First-principles data

compound; symmetry; system; functional; result; experiment
CsMnO₄; R3m, no. 160; without spin polarization; r2SCAN meta-GGA; calculated min. direct gap 2.27 eV; -
Ti₃Se₂S₂Cl₄; P2, no. 3; -; HSEsol; "calculated min. direct gap 0.87 eV; ρ_calc 3.30 g cm⁻³"; -
KAgF2; I41/amd; -; HSE06 hybrid DFT; calculated min. direct gap 3.91 eV; -
AcTiTaO₆; P3̄1c, no. 163; -; HSE06 hybrid DFT; "calculated min. direct gap 5.31 eV; ρ_calc 7.24 g cm⁻³; energy relative to competing phases -26 meV per atom"; -
rock-salt SrS; -; -; HSE06 hybrid DFT; calculated min. direct gap 3.99 eV; smallest direct gap 4.83 eV (NaCl structure, 2 K, at X)
Rb₂LiAuI₆; I4/mmm, no. 139; -; HSE06 hybrid DFT; calculated min. direct gap 1.31 eV; -
Na₂C₂; Immm, no. 71; -; r2SCAN meta-GGA; calculated min. direct gap 3.79 eV; -
Ce₂U₅O₁₃; P1, no. 1; -; r2SCAN+U; calculated min. direct gap 0.86 eV; -
Sr2LaSbO6; R-3; -; r2SCANh; "calculated min. direct gap 5.83 eV; calculated fundamental gap including spin–orbit effects 5.54 eV; ρ_calc 5.84 g cm⁻³; energy relative to competing phases 12 meV per atom"; Sr2LaSbO6 (cubic, Fm-3m): density 5.91 g/cm³
CsSnICl₂; P4/mbm, no. 127; -; HSE06 hybrid DFT; "calculated min. direct gap 1.09 eV; ρ_calc 3.89 g cm⁻³; energy relative to competing phases 33 meV per atom"; -
ZnVF₄; I4₁md, no. 109; -; HSE06 hybrid DFT; calculated min. direct gap 2.57 eV; -
Ba₂PtH₂; I4/mmm, no. 139; -; HSE06 hybrid DFT; calculated min. direct gap 1.81 eV; -
NaTl₂YF₆; Fm3̄m, no. 225; -; HSE06 hybrid DFT; calculated min. direct gap 5.77 eV; -
LiHSe; P6₃/m, no. 176; -; DFT (PBE); calculated min. direct gap 3.22 eV; -
Ca₂OsH₆; Fm3̄m, no. 225; -; r2SCAN meta-GGA; calculated min. direct gap 3.10 eV; -
RbAuBr₃; C2/m, no. 12; -; HSE06 hybrid DFT; calculated min. direct gap 0.94 eV; -